Calculated properties

## PdNiGe (P-62m), (10-10) surface, 5.4 Å film
r²SCAN results
DOS near E_F (about ±0.2 eV): 0.468 states/eV per atom

## Ti3NbRu4(1 1 0) (#123), 4.3 Å film
r²SCAN+rVV10 results
remark: doubtful
DOS near E_F (about ±0.2 eV): 0.666 states/eV per atom

## TiCoGe (P63mc), (10-10) surface, 3.4 Å film
PBEsol results
DOS near E_F (about ±0.2 eV): 1.336 states/eV per atom
spin polarisation of the electronic states near the Fermi level: -8.89 %
maximum atom-resolved spin moment: 0.884 Bohr magnetons

## Mg5Rh4Ga2(0 0 1) (#2), 7.5 Å film
r²SCAN+D3(BJ)-ATM+SOC results
DOS near E_F (about ±0.2 eV): 0.418 states/eV per atom

## Ag2Cu3(1 0 1) (#139), 8.2 Å film
vdW-DF-cx results
DOS near E_F (about ±0.2 eV): 0.341 states/eV per atom

## FeCoPt2(0 1 0) (#8), 4.0 Å film
PBEsol results
DOS near E_F (about ±0.2 eV): 1.094 states/eV per atom
spin polarisation of the electronic states near the Fermi level: -66.81 %
maximum atom-resolved spin moment: 3.054 Bohr magnetons

## Ta3W2Mo3(1 0 0) (#71), 6.4 Å film
BLYP results
remark: doubtful: the cells may differ in a second way, such as a distortion that only some of them made, so their differences needn't come from the stated change
DOS near E_F (about ±0.2 eV): 1.179 states/eV per atom

## IrRh2Co4(1 0 0) (#12), 4.2 Å film
HSE12s results
DOS near E_F (about ±0.2 eV): 0.382 states/eV per atom
spin polarisation of the electronic states near the Fermi level: -14.29 %
maximum atom-resolved spin moment: 2.513 Bohr magnetons

## BaAu3Si(11-20) (#160), 13.5 Å film
LDA results
remark: doubtful: the cells may differ in a second way, such as a distortion that only some of them made, so their differences needn't come from the stated change
DOS near E_F (about ±0.2 eV): 0.381 states/eV per atom

## W5Ag3(1 0 0) (#71), 5.0 Å film
HSE06 results
remark: doubtful: the cell's symmetry or starting geometry may have kept it from a lower structure
DOS near E_F (about ±0.2 eV): 0.685 states/eV per atom

## Cu2SnP2 (P-3m1), (10-11) surface, 5.9 Å film
LDA results
DOS near E_F (about ±0.2 eV): 0.535 states/eV per atom

## TaW2Mo (Fm-3m), (110) surface, 6.7 Å film
HSE03+SOC results
DOS near E_F (about ±0.2 eV): 0.790 states/eV per atom

## YNi2In(10-10) (#194), 11.3 Å film
rMS-RPBEl results
DOS near E_F (about ±0.2 eV): 0.692 states/eV per atom

## V2WFe (Fm-3m)
r²SCAN+rVV10 results
DOS near E_F (about ±0.2 eV): 0.387 states/eV per atom
⟨v_F⟩: 2.903 10⁵ m/s

## Ti2Cr(1 0 1) (#139), 11.6 Å film
PBEsol results
DOS near E_F (about ±0.2 eV): 1.714 states/eV per atom

## Sr2Ca4La(11-20) (#156), 7.8 Å film
HSE06 results
DOS near E_F (about ±0.2 eV): 1.106 states/eV per atom

## CdSn4Se5(0 0 1) (#139), 14.7 Å film
SCAN+rVV10 results
DOS near E_F (about ±0.2 eV): 0.114 states/eV per atom

## IrZn8 (#139)
vdW-DF-cx results
DOS near E_F (about ±0.2 eV): 0.288 states/eV per atom

## Mg4In3Ga2, (110) slab, about 8 Å thick (on the ordered crystal's own axes), with Al for the outermost In
PBEsol results
DOS near E_F (about ±0.2 eV): 0.324 states/eV per atom

## Y5PtAu4 (P4/mmm), (101) surface, 6.9 Å film
HSE06 results
DOS near E_F (about ±0.2 eV): 0.467 states/eV per atom

## RuS (P4/nmm), sheet, 1 layer
r²SCAN+rVV10+SOC results
DOS near E_F (about ±0.2 eV): 0.267 states/eV per atom

## NbCo2Cu(1 1 0) (#225), 10.2 Å film
PBEsol results
DOS near E_F (about ±0.2 eV): 0.779 states/eV per atom

## RuRhAl2 (Fm-3m), (110) surface, 10.5 Å film
HSE06 results
remark: doubtful
DOS near E_F (about ±0.2 eV): 0.222 states/eV per atom

## CoPt3Ni3(0 1 0) (#44), 5.4 Å film
PBEsol results
DOS near E_F (about ±0.2 eV): 1.417 states/eV per atom
spin polarisation of the electronic states near the Fermi level: -54.89 %
maximum atom-resolved spin moment: 2.014 Bohr magnetons